First-principles data

According to optB88-vdW, Bi incorporated on the Sn sublattice (next to 1 Ge and 3 Sn) in Sn5Ge7 (P3, no. 143) (1 in 15) has a DOS near E_F (about ±0.4 eV) of 0.209 states/eV per atom.
At the DFT (LDA) level, AlGa8Pd6 (R-3, no. 148) shows a DOS near E_F (about ±0.4 eV) of 0.254 states/eV per atom.
According to r2SCAN+SOC, TiIr4Al5 (P4/mmm) has a DOS near E_F (about ±0.2 eV) of 0.260 states/eV per atom.
At the AM05 level, Sn7HfB4N4 (Cm, no. 8) (remark: doubtful: it includes the strain energy of another functional's geometry) shows a formation energy of 0.2 eV per atom.
According to DFT-HSE06, the (11-20) facet of KClF2 (R-3m, no. 166) (10.8 Å film) has an ionisation energy of 7.4 eV.
At the DFT-HSE06 level, N incorporated on the O sublattice (next to 1 Cr, 2 Ni and 1 Zn) in NiCrZnO4 (Imma, no. 74) (1 in 16) shows a substitutional energy of 3.7 eV.
According to DFT-r2SCAN, a neutral Ca vacancy (site 1 of 3) in Sr3Ca5 (R-3m) (32-atom cell) has a DOS near E_F (about ±0.4 eV) of 1.140 states/eV per atom.
At the HISS level, the (11-20) facet of Co2VSi3 (R3m, no. 160) (3.7 Å film) shows a DOS near E_F (about ±0.2 eV) of 0.274 states/eV per atom.